Computed values

We ran DD-r2SCAN on interstitial Ga in InGaZnO4 (space group P2/m) (with its cations ordered, net spin 1 μB at charge +2 and 0 μB at charge +1, in a metastable form at charge +1) (remark: one charge is never the lowest (negative U); the same atoms are lower as another defect; such values missed their lab check) and found that its relaxation energy in charge state +2, from the equilibrium geometry of charge state +1 is 0.99 eV, its Huang–Rhys factor in charge state +2, starting from the geometry of charge state +1 is 20, its effective phonon energy at charge +2, +2/+1 configuration coordinate is 44 meV, its relaxation energy in charge state +1, from the equilibrium geometry of charge state +2 is 0.71 eV, its Huang–Rhys factor in charge state +1, starting from the geometry of charge state +2 is 15 and its effective phonon energy at charge +1, +2/+1 configuration coordinate is 40 meV.
When silver in an interstitial position (Ag_i) in β-Si3N4 (μ_tot(q = -1) = 0 μB, μ_tot(q = -2) = 1 μB) is calculated with DFT-r2SCAN (remark: one charge is never the lowest (negative U); such values missed their lab check), the relaxation energy in charge state -1, from the equilibrium geometry of charge state -2 is 1.54 eV.